r²SCAN+D4 run on GeO(SO4) (space group C2/c) finished: lowest optic-mode frequency ω_opt,min = 69 cm^-1, top of the phonon spectrum at Γ with the LO–TO correction applied = 1252 cm^-1, summed width of the hyperbolic frequency windows = 411 cm^-1, lowest polar transverse optical phonon frequency ω_TO = 135 cm^-1
HSE run on S2I2 (space group C2) finished: calculated electronic band gap = 2.20 eV
GGA-PBEsol run on B1 Li1 O5 U1 (space group P1) finished: net spin moment = 0.00 μB per atom
r²SCAN run on Br1 Cl2 Li2 Na1 (space group Cmc21) finished: largest squared coupling factor of the longitudinal thickness mode = 16.7 %, piezoelectric charge coefficient d_33 along the direction of its maximum = 38.8 pC/N, maximum longitudinal piezoelectric constant e_33 = 0.52 C/m2, highest longitudinal piezoelectric g constant = 499.1 mV m/N, hydrostatic piezoelectric coefficient d_h = 8.0 pC/N, maximum shear-mode piezoelectric charge coefficient = 45.1 pC/N
the Bethe-Salpeter equation (on r²SCAN's bands) run on Cl7 Ge2 I1 (space group R3) finished: lowest singlet exciton binding energy from the Bethe–Salpeter equation = 1.916 eV, energy separation from S_1 to the first bright excitonic state = 1061 meV, total oscillator strength of the lowest bright exciton = 0.38 per nm³, oscillator strength of the first bright exciton along its strongest polarization direction = 0.6 per nm³, energy of the lowest singlet exciton relative to the lowest triplet = 477.7 meV
r²SCAN run on Ba1 Fe1 La1 O4 (space group I4mm) finished: highest magnetic moment on any atom = 3.69 Bohr magnetons, saturation magnetisation μ_0M_s = 0.00 T, energy advantage of parallel spin alignment over the best alternative arrangement = -210 meV per magnetic atom
r²SCAN run on Hf1 N2 Zr1 (space group P63/mmc) finished: D_calc = 10.40 g/cm³, energy of cohesion = 7.38 eV atom⁻¹, electronic DOS g(E_F) = 0.061 per eV per atom
r²SCAN, of the electrons alone, at long wavelengths run on K3VO4 (space group P213) finished: real part of the refractive index = 1.638, birefringence = 0.000
r²SCAN run on Ba1 Hg2 Tl6 (space group P-31m), wavelength: 633, thickness: 10 finished: smallest principal plasma frequency ħω_p = 4.48 eV, ratio of the second-largest to the largest principal plasma energy = 1, spectral reflectance at 633 nm = 77 %, plasmonic figure of merit −ε′/ε″ at 633 nm = 1.21, lightness L* = 90, a* (redness/greenness) = 0.00
HSE run on B3 Br1 Cd5 O9 (space group Cm) finished: calculated electronic band gap = 3.30 eV
vdW-DF3-opt2 run on Ca1 F4 Zn1 (space group I41/a) finished: ΔE_f = -3.27 eV atom⁻¹
r²SCAN run on Al1 Cu1 Li1 (space group P63/mmc) finished: ΔE_f = -0.18 eV atom⁻¹
r²SCAN run on Br6 Cs2 Ir1 (space group Fm-3m) finished: ΔE_f = -1.17 eV atom⁻¹
r²SCAN run on O4 Sb1 Tl3 (space group P63) finished: net spin moment = 0.00 μB per atom
r²SCAN run on TaRu3H (space group Pm-3m) finished: ΔE_f = -0.22 eV atom⁻¹
r²SCAN run on La3 Np1 O8 (space group Pm-3m) finished: ΔE_f = -3.38 eV atom⁻¹